## BN [F$\bar{4}$3m]
r²SCAN results
magnetic moment per atom: 0.00 μB per atom

## columbite TiO$_2$
r²SCAN+rVV10 results
magnetic moment per atom: 0.00 μB per atom

## Li$_2$ZnMo$_2$N$_4$ [R$\bar{3}$m]
r²SCAN results
magnetic moment per atom: 0.00 μB per atom

## Hf(SCN)2S [C2/m]
r²SCAN+rVV10 results
magnetic moment per atom: 0.00 μB per atom

## Cs$_3$Pt$_2$Ge$_2$Br [Cmcm]
r²SCAN+rVV10 results
magnetic moment per atom: 0.00 μB per atom

## ScNbBeSi [Amm2]
r²SCAN results
magnetic moment per atom: 0.00 μB per atom

## antifluorite Mg2Sn [Fm-3m]
HSE results
magnetic moment per atom: 0.00 μB per atom

## ZrTiTe4 [P-3m1]
r²SCAN+D4 results
magnetic moment per atom: 0.00 μB per atom

## CaPtN [P4$_2$/mmc]
r²SCAN results
magnetic moment per atom: 0.00 μB per atom

## Rb$_2$LiLaF$_6$ [Fm$\bar{3}$m]
r²SCAN results
magnetic moment per atom: 0.00 μB per atom

## Cu$_3$MgS$_8$ [P2$_1$]
r²SCAN results
magnetic moment per atom: 0.00 μB per atom

## Cd(IO$_3$)$_2$ [P2$_1$]
r²SCAN results
magnetic moment per atom: 0.00 μB per atom

## Ti(SCN)2S [P1]
r²SCAN+rVV10 results
magnetic moment per atom: 0.00 μB per atom

## Ti$_2$Se$_2$S [R$\bar{3}$m]
r²SCAN results
magnetic moment per atom: 0.00 μB per atom

## MgRh2Si2 [I4/mmm]
GGA-PBE results
magnetic moment per atom: 0.00 μB per atom

## La$_4$O$_5$Te [P$\bar{3}$m1]
HSE results
magnetic moment per atom: 0.00 μB per atom

## LaCBr [C2/m]
GGA-PBEsol results
magnetic moment per atom: 0.00 μB per atom

## La$_4$RuCuI$_2$ [R$\bar{3}$m]
r²SCAN results
magnetic moment per atom: 0.18 μB per atom

## Nd8Ti8O19Se9 [P4/mmm]
r²SCAN results
remark: 4f moments left out
magnetic moment per atom: 0.00 μB per atom

## Ti2GaC MAX phase [P63/mmc]
r²SCAN results
magnetic moment per atom: 0.00 μB per atom

## Ca$_2$YAgSe$_4$ [Cmmm]
r²SCAN+rVV10 results
magnetic moment per atom: 0.00 μB per atom

## WTe$_2$ [P6$_3$/mmc]
HSE06+D3 results
magnetic moment per atom: 0.00 μB per atom

## BeHCO [P$\bar{3}$m1]
optB86b-vdW results
magnetic moment per atom: 0.00 μB per atom

## RaHBr [Pnma]
r²SCAN results
magnetic moment per atom: 0.00 μB per atom

## Cs2In2(Te4O10)(TeO3)2 [P-1]
HSE results
magnetic moment per atom: 0.00 μB per atom

## SeO3 [R-3c]
r²SCAN results
magnetic moment per atom: 0.00 μB per atom

## SrGa$_2$Te$_4$ [I422]
r²SCAN results
magnetic moment per atom: 0.00 μB per atom

## Li$_2$Au$_3$Sn [P$\bar{3}$m1]
r²SCAN results
magnetic moment per atom: 0.00 μB per atom

## BaGe$_2$S$_5$ [Fd$\bar{3}$m]
r²SCAN+rVV10 results
magnetic moment per atom: 0.00 μB per atom

## TaO$_2$(OH) [Ima2]
r²SCAN+rVV10 results
magnetic moment per atom: 0.00 μB per atom

## CsBSe$_2$ [P$\bar{6}$]
r²SCAN+rVV10 results
magnetic moment per atom: 0.00 μB per atom

## (NO$_2$)BrF$_4$ [C2/m]
r²SCAN+D4 results
magnetic moment per atom: 0.00 μB per atom